Computed values

Crystal; Space group; System; Method; Remark; Result; experimental value
Sc3CoRuGa4; P-6; -; DFT (r2SCAN); the magnetic order is undecided; "maximum local magnetic moment 0.82 μ_B; magnetisation μ_0M 0.00 T; magnitude of the spin polarisation P at the Fermi energy 0.0 %; E(lowest non-FM order) − E(FM) -3 meV per magnetic atom"; -
tetragonal K3SrCo4O8; P-4; -; r2SCAN+U; -; density ρ 4.07 g/cm³; -
cubic Mg3NiO4; Pm-3m; transition: Néel; r2SCAN+U fit to orders; -; "mean-field Néel temperature T_N from energy mapping 496 K; Weiss temperature θ from a fit to spin-configuration energies -573 K; magnon bandwidth from energy mapping 126 meV; spin-wave velocity (total-energy mapping) 46.4 km/s"; -
CsCl-type ZrOs; -; -; DFT (r2SCAN); -; "modulus of rigidity 110 GPa; elastic modulus 283 GPa"; -
orthorhombic RbSrCd4; Imm2; -; DFT (r2SCAN); -; cell volume per atom 31.1 Å^3/atom; -
TlInS2-II; R-3m; -; hybrid DFT (HSE06); -; theoretical band gap E_g 1.24 eV; TlInS2 (C2/c): band gap = 2.2 eV (indirect)
cubic Tl2ThUO6; Fm-3m; -; r2SCAN+U; -; "density ρ 9.45 g/cm³; energy above the lowest-energy combination of other phases 72 meV per atom"; -
monoclinic CsBa2Cr2F9; C2; -; r2SCAN+U; -; E_form -3.34 eV/atom; -